compound & case & functional & result \\
\hline
a 4-atom Ta cluster on Pt(111) & lowest heaped or upright form & r2SCAN+rVV10 & minimum Ta-Ta interatomic distance in the cluster 2.60 Å; shortest distance to a surface Pt atom 2.49 Å; q$_B$(cluster) 3.16 e; net spin magnetisation of the cluster by Hirshfeld partitioning 1.7 Bohr magnetons; adhesion energy relative to the free cluster frozen in its supported geometry (positive = bound) 16.16 eV \\
4-atom tantalum cluster on the (111) surface of rhodium & most stable structure that is 3D or stands on the surface & GGA-PBEsol & minimum Ta-Ta interatomic distance in the cluster 2.55 Å; shortest distance to a surface Rh atom 2.46 Å; q$_B$(cluster) 2.31 e; net spin magnetisation of the cluster by Hirshfeld partitioning 0.5 Bohr magnetons; adhesion energy relative to the free cluster frozen in its supported geometry (positive = bound) 14.94 eV \\